First-principles data

Formula & System & Functional & Remark & Result \\
\hline
amorphous In-Ga-Zn oxide (In:Ga:Zn = 2:3:1) & O atom (bonded to 1 In, 1 Ga and 1 Zn at 1.84 to 2.07 Å), defect-free, quenched sample 4 & HSE06 on r²SCAN geometries & such values missed their lab check; a learned potential made the glass & quadrupole coupling C_Q of ¹⁷O 5.48 MHz \\
amorphous indium-gallium oxide (2:1 In:Ga) & O atom (bonded to 2 In and 2 Ga; 2.85 Å from the defect) at an O vacancy holding two H (charge +2; as one H on metal and a hydroxyl; the missing O was bonded to 2 In and 2 Ga; nearest metals Ga at 1.9 Å, In at 2.2 Å, In at 2.3 Å, Ga at 3.3 Å and Ga at 3.5 Å) & LAK on r²SCAN geometries & such values missed their lab check; a learned potential made the glass & quadrupole coupling C_Q of ¹⁷O -2.13 MHz \\
amorphous gallium-zinc oxide (1:2 Ga:Zn) & O atom (bonded to 3 Ga; 2.95 Å from the defect) at interstitial H (charge -1; as H on metal; nearest metals Zn at 1.6 Å, Zn at 1.8 Å, Ga at 3.2 Å, Ga at 3.4 Å and Zn at 3.5 Å) & LAK on r²SCAN geometries & such values missed their lab check; a learned potential made the glass; usually not the lowest form at this charge; includes a lasting rearrangement of the glass & quadrupole coupling C_Q of ¹⁷O 4.45 MHz \\
amorphous form of In$_2$O$_3$ & O atom (bonded to 4 In; 3.46 Å from the defect) at an O vacancy holding one H (charge +1; as H on metal; the missing O was bonded to 3 In; nearest metals In at 2.1 Å, In at 2.2 Å, In at 2.3 Å, In at 3.1 Å and In at 3.2 Å) & HSE06 on r²SCAN geometries & such values missed their lab check; a learned potential made the glass & quadrupole coupling C_Q of ¹⁷O -2.88 MHz \\
amorphous In-Zn oxide (In:Zn = 1:5) & O atom (bonded to 4 Zn; 3.23 Å from the defect) at an O vacancy (charge +2; the missing O was bonded to 2 In and 2 Zn; nearest metals In at 2.4 Å, In at 2.5 Å, Zn at 2.6 Å, Zn at 2.6 Å and Zn at 3.4 Å) & r²SCAN & such values missed their lab check; a learned potential made the glass & quadrupole coupling C_Q of ¹⁷O 2.39 MHz; field-gradient asymmetry η 0.23 \\
a-In–Ga–Zn–O with cation ratio In:Ga:Zn = 5:1:3 & O atom (bonded to 1 Ga and 2 Zn; 3.92 Å from the defect) at interstitial H (charge -1; as a hydroxyl; nearest metals Zn at 2.6 Å, Zn at 2.6 Å, In at 2.6 Å, In at 2.6 Å and Ga at 2.7 Å) & HSE06 on r²SCAN geometries & such values missed their lab check; a learned potential made the glass; metals trap two of the electrons, and in HSE06 such forms are almost never as stable as charge +1; includes a lasting rearrangement of the glass & quadrupole coupling C_Q of ¹⁷O 2.03 MHz \\
amorphous indium-zinc oxide (1:3 In:Zn) & O atom (bonded to 1 In and 3 Zn; 3.14 Å from the defect) at an O vacancy holding two H (charge +2; as one H on metal and a hydroxyl; the missing O was bonded to 4 Zn; nearest metals Zn at 1.9 Å, Zn at 1.9 Å, Zn at 2.1 Å, Zn at 3.2 Å and Zn at 3.4 Å) & HSE06 on r²SCAN geometries & such values missed their lab check; a learned potential made the glass & quadrupole coupling C_Q of ¹⁷O -3.10 MHz \\
a-In–Ga–Zn–O with cation ratio In:Ga:Zn = 3:1:1 & O atom (bonded to 4 In at 2.13 to 2.35 Å), non-defective cell, melt-quench realization 8 & HSE06 on r²SCAN geometries & such values missed their lab check; a learned potential made the glass & quadrupole coupling C_Q of ¹⁷O 2.77 MHz \\
amorphous Ga-Zn oxide (Ga:Zn = 5:1) & O atom (bonded to 3 Ga; 2.19 Å from the defect) at an O vacancy with one H 2.9 Å away (charge -1; as H on metal; the missing O was bonded to 3 Ga; the metals nearest to the vacant site are Ga at 1.6 Å, Ga at 1.6 Å, Ga at 2.1 Å, Ga at 3.4 Å and Ga at 3.4 Å) & r²SCAN & such values missed their lab check; a learned potential made the glass; metals trap two of the electrons & quadrupole coupling C_Q of ¹⁷O 5.12 MHz; field-gradient asymmetry η 0.51 \\
amorphous Ga-Zn oxide (Ga:Zn = 2:1) & O atom (bonded to 2 Ga and 1 Zn; 3.89 Å from the defect) at interstitial H (charge +1; as a hydroxyl; nearest metals Ga at 2.3 Å, Ga at 2.4 Å, Ga at 2.6 Å, Zn at 2.6 Å and Zn at 3.0 Å) & LAK on r²SCAN geometries & such values missed their lab check; a learned potential made the glass & quadrupole coupling C_Q of ¹⁷O 5.37 MHz \\
a-In–Ga–Zn–O with cation ratio In:Ga:Zn = 1:4:1 & O atom (bonded to 3 Ga and 1 Zn; to 2 Ga and 1 Zn without the defect; 3.40 Å from the defect) at an O vacancy holding two H (charge +2; as one H on metal and a hydroxyl; the missing O was bonded to 1 In, 1 Ga and 1 Zn; nearest metals Ga at 2.0 Å, In at 2.2 Å, Zn at 2.2 Å, Ga at 3.2 Å and Ga at 3.8 Å) & LAK on r²SCAN geometries & such values missed their lab check; a learned potential made the glass & quadrupole coupling C_Q of ¹⁷O -3.32 MHz \\
amorphous gallium-zinc oxide (1:1 Ga:Zn) & O atom (bonded to 2 Ga and 1 Zn; 2.96 Å from the defect) at an O vacancy holding one H (charge -1; as H on metal; the missing O was bonded to 1 Ga and 3 Zn; nearest metals Ga at 1.8 Å, Zn at 2.6 Å, Zn at 2.6 Å, Zn at 2.7 Å and Ga at 2.8 Å) & r²SCAN & such values missed their lab check; a learned potential made the glass; metals trap two of the electrons; includes a lasting rearrangement of the glass & quadrupole coupling C_Q of ¹⁷O 5.96 MHz; field-gradient asymmetry η 0.43 \\
amorphous form of InGaZnO$_4$ & O atom (bonded to 2 In and 1 Ga; 3.16 Å from the defect) at interstitial H (charge +1; as a hydroxyl; nearest metals Ga at 2.3 Å, In at 2.5 Å, Zn at 2.5 Å, In at 2.8 Å and In at 3.4 Å) & LAK on r²SCAN geometries & such values missed their lab check; a learned potential made the glass; includes a lasting rearrangement of the glass & quadrupole coupling C_Q of ¹⁷O -4.72 MHz \\
amorphous Ga-Zn oxide (Ga:Zn = 1:5) & O atom (bonded to 1 Ga and 3 Zn; 3.45 Å from the defect) at an O vacancy holding two H (charge 0; as two H on metals; the missing O was bonded to 4 Zn; nearest metals Zn at 2.0 Å, Zn at 2.1 Å, Zn at 2.4 Å, Zn at 2.8 Å and Zn at 2.9 Å) & r²SCAN & such values missed their lab check; a learned potential made the glass; includes a lasting rearrangement of the glass & quadrupole coupling C_Q of ¹⁷O -3.26 MHz; field-gradient asymmetry η 0.50 \\
amorphous In-Zn oxide (In:Zn = 1:2) & O atom (bonded to 3 In and 1 Zn at 1.96 to 2.59 Å), defect-free, quenched sample 4 & HSE06 on r²SCAN geometries & such values missed their lab check; a learned potential made the glass & quadrupole coupling C_Q of ¹⁷O 2.51 MHz \\
amorphous indium-gallium oxide (1:1 In:Ga) & O atom (bonded to 2 In and 1 Ga; 2.61 Å from the defect) at interstitial H (charge +1; as a hydroxyl; nearest metals Ga at 2.4 Å, In at 2.6 Å, In at 2.6 Å, In at 2.7 Å and In at 2.9 Å) & LAK on r²SCAN geometries & such values missed their lab check; a learned potential made the glass & quadrupole coupling C_Q of ¹⁷O 4.57 MHz \\
amorphous In-Ga-Zn oxide (In:Ga:Zn = 1:1:4) & O atom (bonded to 1 In and 3 Zn; 3.94 Å from the defect) at an O vacancy with one H 2.1 Å away (charge -1; as H on metal; the missing O was bonded to 1 Ga and 2 Zn; the metals nearest to the vacant site are Ga at 1.5 Å, Zn at 1.6 Å, Zn at 1.9 Å, Ga at 3.3 Å and Zn at 3.4 Å) & HSE06 on r²SCAN geometries & such values missed their lab check; a learned potential made the glass; it may ionize in a larger cell; metals trap two of the electrons, and in HSE06 such forms are almost never as stable as charge +1; the sign means little, as η is near 1 & quadrupole coupling C_Q of ¹⁷O -2.48 MHz \\
amorphous indium-gallium oxide (1:2 In:Ga) & O atom (bonded to 3 Ga; to 1 In and 2 Ga without the defect; 3.91 Å from the defect) at an O vacancy holding one H (charge -1; as H on metal; the missing O was bonded to 3 In and 1 Ga; nearest metals Ga at 1.8 Å, In at 2.2 Å, In at 2.4 Å, In at 2.7 Å and Ga at 2.8 Å) & HSE06 on r²SCAN geometries & such values missed their lab check; a learned potential made the glass; metals trap two of the electrons, and in HSE06 such forms are almost never as stable as charge +1; includes a lasting rearrangement of the glass & quadrupole coupling C_Q of ¹⁷O 5.93 MHz \\
amorphous form of Ga$_2$O$_3$ & O atom (neighbours Ga at 1.80 Å (which has 4 O), Ga at 1.83 Å (4 O); 2.9 Å from the defect) at an O vacancy holding two H (charge 0; as two H on metals; the missing O was bonded to 3 Ga; nearest metals Ga at 1.7 Å, Ga at 2.1 Å, Ga at 2.9 Å, Ga at 3.2 Å and Ga at 3.5 Å) & r²SCAN & such values missed their lab check; a learned potential made the glass & quadrupole coupling C_Q of ¹⁷O 5.47 MHz; field-gradient asymmetry η 0.77 \\
a-In–Ga–Zn–O with cation ratio In:Ga:Zn = 10:1:1 & O atom (bonded to 4 In at 2.09 to 2.30 Å) (the higher in coupling of 2 such), non-defective cell, melt-quench realization 6 & r²SCAN & such values missed their lab check; a learned potential made the glass & quadrupole coupling C_Q of ¹⁷O 2.91 MHz; field-gradient asymmetry η 0.21 \\
amorphous In-Zn oxide (In:Zn = 5:1) & O atom (bonded to 3 In and 1 Zn; 3.92 Å from the defect) at two interstitial H from a split H2 (charge 0; as one H on metal and a hydroxyl; the metals nearest to either H are In at 1.8 Å, Zn at 2.3 Å, Zn at 2.4 Å, In at 2.8 Å and In at 2.8 Å) & LAK on r²SCAN geometries & such values missed their lab check; a learned potential made the glass & quadrupole coupling C_Q of ¹⁷O -1.94 MHz \\
amorphous indium-gallium oxide (1:5 In:Ga) & O atom (neighbours Ga at 1.84 Å (which has 4 O), In at 2.13 Å (5 O), In at 2.18 Å (6 O); 2.51 Å from the defect) at an O vacancy (charge 0; the missing O was bonded to 1 In and 2 Ga; nearest metals Ga at 1.5 Å, Ga at 1.7 Å, In at 2.2 Å, Ga at 3.5 Å and Ga at 3.6 Å) & r²SCAN & such values missed their lab check; a learned potential made the glass; the sign means little, as η is near 1 & quadrupole coupling C_Q of ¹⁷O 3.67 MHz; field-gradient asymmetry η 0.90 \\
a-In–Ga–Zn–O with cation ratio In:Ga:Zn = 4:1:1 & O atom (bonded to 1 In, 1 Ga and 2 Zn; 3.27 Å from the defect) at an O vacancy (charge 0; the missing O was bonded to 3 In; nearest metals In at 1.7 Å, In at 2.1 Å, In at 2.5 Å, In at 3.1 Å and In at 3.1 Å) & HSE06 on r²SCAN geometries & such values missed their lab check; a learned potential made the glass; it may ionize in a larger cell & quadrupole coupling C_Q of ¹⁷O 2.18 MHz \\
a-In–Ga–Zn–O with cation ratio In:Ga:Zn = 2:1:3 & O atom (bonded to 1 In, 1 Ga and 2 Zn; 3.19 Å from the defect) at an O vacancy holding one H (charge +1; as H on metal; the missing O was bonded to 2 In, 1 Ga and 1 Zn; nearest metals Ga at 1.7 Å, In at 2.2 Å, In at 2.5 Å, Zn at 2.5 Å and Ga at 3.2 Å) & r²SCAN & such values missed their lab check; a learned potential made the glass & quadrupole coupling C_Q of ¹⁷O 1.80 MHz; field-gradient asymmetry η 0.82 \\